Computed values

rev-vdW-DF2 run on fragmentation of a C6 chain adsorbed on Al-terminated Al3Ta(110) into surface-bound CCCCC and adsorbed atomic carbon, chain-C6: a chain of bare carbon atoms (remark: this method missed its lab check) finished: activation barrier from the adsorbed reactant = 1.31 eV
r2SCAN run on amorphous indium gallium zinc oxide with an atomic ratio of In:Ga:Zn = 5:1:6, Zn atom (bonded to 4 O; 2.42 Å from the defect) at interstitial H (charge -1; as a hydroxyl; nearest metals Zn at 2.4 Å, Zn at 2.5 Å, In at 2.5 Å, Zn at 2.5 Å and In at 2.9 Å) (remark: not checked against measurements; a learned potential made the glass; metals trap two of the electrons, and in HSE06 such forms are almost never as stable as charge +1; includes a lasting rearrangement of the glass; without the cell's charged background, about 0.2 eV higher per unit of positive charge; with the core hole its sign may differ) finished: initial-state Zn 1s binding-energy shift (relative to its element's mean in the defect-free film) = 0.21 eV, initial-state Zn 1s binding-energy shift (relative to the same atom without the defect) = 0.07 eV
HSE06 on r2SCAN geometries run on amorphous InGaZnO4 (cooled at 270 K/ps), O atom (bonded to 3 In and 1 Zn at 1.96 to 2.37 Å), defect-free, quenched sample 6 (remark: such values missed their lab check; a learned potential made the glass) finished: quadrupole coupling C_Q of ¹⁷O = 4.27 MHz
HSE06 run on an O vacancy in amorphous In-Ga oxide (In:Ga = 1:5), 180-atom sample no. 7 (remark: a learned potential made the glass; not checked against measurements) finished: long-range migration barrier from the deepest site (charge +2) = 1.31 eV
r2SCAN+rVV10 run on O vacancy in the near-interface region of crystalline monoclinic HfO2(001) on amorphous SiO2, 6.0 Å into the amorphous SiO2 from interface 1, total charge 0, reaction: Si-Si + H2 → Si-H + H-Si (remark: one path at one site in one model; an end point may not be fully relaxed; the path dips below its start; the reactants have a lower arrangement; not checked against measurements) finished: energy of the initial state relative to the neutral site alone and H2 in the gas = 0.02 eV
r2SCAN + T-matrix and Boltzmann transport run on 4H-SiC (P63mc), Ga_C defect, 4H, C(h) site, charge state +1, 2 unpaired electrons, free-carrier scattering neglected, defect concentration 1×10²⁰ cm⁻³ (remark: this method missed its lab check on dopants that give free carriers; the defect's scattering is probably a little low; leaves out scattering by the defect's spin or reorientation) finished: mean phonon-defect scattering rate from the force-constant change alone (2 THz) = 1.1 ns⁻¹, mean phonon-defect scattering rate from the force-constant change alone (3 THz) = 6.8 ns⁻¹, mean phonon-defect scattering rate from the force-constant change alone (4 THz) = 31 ns⁻¹, mean phonon-defect scattering rate from the force-constant change alone (6 THz) = 260 ns⁻¹, mean phonon-defect scattering rate from the force-constant change alone (8 THz) = 250 ns⁻¹, mean phonon-defect scattering rate from the force-constant change alone (12 THz) = 130 ns⁻¹
RPBE//rev-vdW-DF2 run on reaction Rh(C2H4)2(Cp)* → Rh(cyclo[CCHCHCHCH])(C2H4)2* + H* on Rh(111) precovered with 5.1 O per nm², simulation cell of 1.57 nm² in the surface plane (remark: any barrier to entering the layer is left out) finished: energy of the transition state relative to the gas-phase reactant = 0.82 eV
r2SCAN+rVV10//rev-vdW-DF2 run on reaction MoO2(acac)2(g) + 3 H2O(g) → Mo(s) + 1/2 C2H4(g) + 9 HCHO(g), acac: acetylacetonate (remark: this method missed its lab check, putting depositions too far uphill) finished: electronic reaction energy = 13.03 eV, reaction free energy with each gas at 1 bar (200 °C) = 7.90 eV, reaction free energy with each gas at 1 bar (300 °C) = 6.99 eV, reaction free energy with each gas at 1 bar (400 °C) = 6.10 eV
r2SCAN run on scandium impurity at the CSL Σ5 (210)[001] symmetric tilt boundary in fcc copper, solute on the Cu site 1.7 Å away from the interface plane, boundary area of 0.86 nm² per solute atom (remark: this method missed its lab check) finished: segregation energy from a substitutional site in bulk Cu (negative if bound) = -0.89 eV
ωB97M(2)//PBE0-D3(BJ) run on the gas-phase reaction cyclo[C(CH2CH3)CH2CH2CH2CH2CH] → cyclo[C(CH2CH3)CHCH2CH2CHCH] + H2 (remark: not checked against measurements) finished: reaction enthalpy at 298 K = 118.0 kJ/mol
r2SCAN run on β-Ga2O3 (C2/m) with La on 4.17% of the Ga sites (1.6×10²¹ cm⁻³), periodic array of neutral dopants, site beside 6 O, at the undoped r2SCAN lattice, site symmetry m (remark: not checked against measurements) finished: mean nearest-neighbor distance of La = 2.333 Å, shortest nearest-neighbor distance of La = 2.219 Å, longest nearest-neighbor distance of La = 2.433 Å, displacement of La from the lattice site = 0.34 Å, mean nearest-neighbor distance of the replaced atom in the undoped host = 1.998 Å, mean linear lattice strain if the cell were freed = 0.983 %
ωB97M-V//ωB97X-D3(BJ) run on SF + F⁺ + 2e⁻ channel in the electron ionization of gas-phase SF2 (remark: not checked against measurements) finished: thermochemical threshold energy at 0 K = 21.32 eV
PBEsol ΔSCF on r2SCAN+rVV10 geometries run on non-crystalline Al2O3 carrying 7.2 fluorine atoms per nm² of surface, C atom (bonded to 3 H and C; one of 2 alike) of intact adsorbed iPrOH, coverage = 0.90/nm2 (remark: not checked against measurements; one small patch, and a learned potential made the glass; the surface is metastable, as it has a lower form) finished: core-level C 1s binding-energy shift (relative to C bonded to 3 H and C in gaseous iPrOH) = 0.70 eV
r2SCAN-D4//ωB97X-D3(BJ) run on the gas-phase dissociation CF3C≡CF → CF3CC + F, parent molecule: tetrafluoropropyne (remark: not checked against measurements) finished: bond dissociation energy at 0 K = 5.62 eV
r2SCAN run on amorphous indium gallium zinc oxide with an atomic ratio of In:Ga:Zn = 10:1:1, In atom (bonded to 5 O and 1 H; to 5 O without the defect; 2.17 Å from the defect) at an O vacancy holding one H (charge +1; as H on metal; the missing O was bonded to 4 In; nearest metals In at 2.2 Å, In at 2.2 Å, In at 2.3 Å, In at 2.3 Å and In at 3.4 Å) (remark: such values missed their lab check, which had only other elements; a learned potential made the glass) finished: quadrupole coupling C_Q of ¹¹⁵In = 233 MHz, field-gradient asymmetry η = 0.71
PBEsol run on vacancy-compensated Gd-doped Pca2₁ ZrO2, Gd on 6.25% of cation sites and vacancies on 1.56% of O sites, (001) film, biaxial strain ε = +2%, one quasi-random cation arrangement in a Zr30Gd2O63 cell (remark: not checked against measurements) finished: lattice constant a = 5.368 Å, lattice constant b = 5.178 Å, lattice constant c = 5.048 Å
r2SCAN+rVV10 run on m-HfO2 (-101) slab in vacuum (P21/c, 8 cation layers), 3 HF(ads) per side per cell, cell area 35 Å² (remark: not checked against measurements; sensitive to the arrangement of H; the k-mesh can miss a band edge) finished: electron affinity (from the bulk band edge, mean of both faces) = 3.46 eV
ωB97M-V without VV10//ωB97X-D3(BJ) run on gaseous TaMe, name: methyltantalum (remark: not checked against measurements) finished: mean static electronic polarizability = 14.0 Å³
rev-vdW-DF2 run on AlClI adsorbed on the Al/Sc termination of Al3Sc(111) (remark: this method missed its lab check) finished: formation energy (against Al(s), HCl(g), HI(g) and H2(g)) = -3.32 eV
DLPNO-CCSD(T)/CBS//B3LYP-D4 plus ωB97M-V/SMD solvation run on cleavage of the In–As bond by HCl in water for the In(OH)2(H2O)-AsH2 cluster model of InAs, 3 extra explicit H2O, [preassociated etchant] = 1 M, via initial coordination of the entering group to the metal (remark: this method missed its lab check; includes the metal's uptake of water; the metal may hold too few waters) finished: Gibbs energy of the reactant complex relative to the separated reactants (25 °C) = -53.3 kJ/mol, Gibbs energy of the first transition state relative to the separated reactants (In-Cl forms, 25 °C) = -35.3 kJ/mol, Gibbs energy of the first intermediate relative to the separated reactants (with the bond whole and a new group other than water on the metal, 25 °C) = -78.2 kJ/mol, Gibbs energy of the second transition state relative to the separated reactants (H transfer, 25 °C) = 29.8 kJ/mol, Gibbs energy of the second intermediate relative to the separated reactants (with the bond whole and a new group other than water on the metal, 25 °C) = -26.2 kJ/mol, Gibbs energy of the third transition state relative to the separated reactants (In-As breaks, 25 °C) = -12.0 kJ/mol
HSE06-D3(BJ)//r2SCAN+rVV10 with a ωB97M-V cluster correction run on H-covered Si(001)-(2×1) with rebonded SB step edges, apart from the reacting sites, reaction AsH3(g) → AsH2* + H* (dissociative adsorption) at the two atoms of the upper terrace's last dimer (bare Si and bare Si), 4.73 nm² slab cell (remark: r2SCAN+rVV10 missed its lab check on barriers) finished: activation barrier (from the adsorbed state) = 0.66 eV, transition-state energy (relative to the separated reactants) = -0.07 eV, reverse barrier = 2.54 eV
PBE0-D3(BJ) run on gas-phase reaction CoI2 + H2 → CoHI + HI (remark: not checked against measurements; spin-orbit coupling is treated only roughly) finished: reaction enthalpy at 298 K = 165.1 kJ/mol, reaction entropy at 298 K and 1 bar = 43 J/(mol K)
HSE06 run on Pt adsorbed on free-standing monolayer 1T-PtSe2 (remark: such sites, shapes and spins missed their lab check) finished: net spin moment (charge +1) = 1 μB, net spin moment (charge 0) = 0.0 μB, net spin moment (charge -1) = 1 μB
r2SCAN ΔSCF run on metal-insulator-metal structure with W(110) electrodes and an amorphous Al2O3 dielectric, O atom (bonded to 1 Al at 1.82 Å and 3 W at 2.19 to 2.28 Å; 1.5 Å outside the electrode's outer plane) in a stack (remark: atoms' shifts narrowly missed their lab check; one small model of the interface; the stack has a lower, rebuilt form; the shift's zero is unsure by a few tenths of an eV) finished: core-level O 1s binding-energy shift (relative to the mean line 3 to 5.5 Å from the metal in the amorphous Al2O3) = -0.57 eV
r2SCAN ΔSCF on HSE06 geometries run on amorphous SiO2 layer on beta-Ga2O3(010), O atom (bonded to 2 Si at 1.60 Å with an angle of 128°; 6.1 Å into the amorphous SiO2 from the interface) in a stack (remark: atoms' shifts narrowly missed their lab check; one small model of the interface; includes this model's interface dipole) finished: core-level O 1s binding-energy shift (relative to the mean line inside the β-Ga2O3) = 1.21 eV
RPBE on r2SCAN geometries run on bare Ge(111), with adatoms and rest atoms (2×2), recoil ejection of Ge from the surface, kick along the outward normal to the Ge atom, which has 3 Ge-Ge bonds to the surface and lies 0.73 Å below the highest atom, 1.66 nm² cell at 0 K (remark: the same calculation in r2SCAN missed its lab check on differences between elements' cohesive energies) finished: frozen-atom removal energy (to take neutral Ge far away with every atom frozen) = 4.43 eV
PBE0-D3(BJ) run on gas-phase reaction Ru(dmpd)2 + H2 → Ru(dmpd)H + Hdmpd, dmpd: 2,4-dimethylpentadienyl (remark: not checked against measurements) finished: reaction enthalpy at 298 K = 219.0 kJ/mol, reaction entropy at 298 K and 1 bar = 121 J/(mol K)
r2SCAN+rVV10//rev-vdW-DF2 run on elementary step CF2* + * → CF* + F* on W(110) (remark: the same calculation in rev-vdW-DF2 missed its lab check; no saddle, as the path falls straight to the products) finished: energy of the proposed path's top above the adsorbed reactant = 0.11 eV
DD-RSH-CAM run on quartz (SiO2) (P3221), B_O defect (remark: this charge state isn't settled) finished: distance from the B atom to its nearest neighbour, Si (charge -1) = 1.86 Å, displacement of the B atom from the lattice site (charge -1) = 0.41 Å, distance from the B atom to its nearest neighbour, Si (charge -2) = 1.88 Å, displacement of the B atom from the lattice site (charge -2) = 0.56 Å, distance from the B atom to its nearest neighbour, Si (charge -3) = 1.82 Å, displacement of the B atom from the lattice site (charge -3) = 0.56 Å
r2SCAN+rVV10 on rescaled rev-vdW-DF2 geometries run on H penetration into Al-terminated θ-CuAl2(001), initial state: most stable surface site, final state: most stable subsurface site down to 2.15 Å, moving atom: the most weakly adsorbed of 7 H per cell (9.6 nm⁻²), others remain adsorbed (remark: not checked against measurements; the saddle leads to a state with another adatom moved) finished: overall barrier (without zero-point energy) = 0.71 eV
r2SCAN+rVV10 run on a 4-atom Ti cluster on bare GaN(10-10), lowest flat-lying form (remark: the flat form isn't level) finished: shortest Ti-Ti distance within the cluster = 2.63 Å, shortest distance to a surface N atom = 1.83 Å, net Bader charge on the cluster = 3.45 e, net Hirshfeld spin moment on the cluster = 1.9 μB, adhesion energy against the free cluster frozen in this shape (positive if bound) = 13.43 eV
ωB97X-D3(BJ) (ωB97X-V for some structures) run on the product complex of the gas-phase ligand exchange Co(CH2CHCH2)(CO)3 + Zn(C2H5)2 → Co(C2H5)(CO)3 + Zn(CH2CHCH2)(C2H5), singlet finished: entropy at 298 K and 1 bar relative to the separated reactants = -189.4 J/(mol K)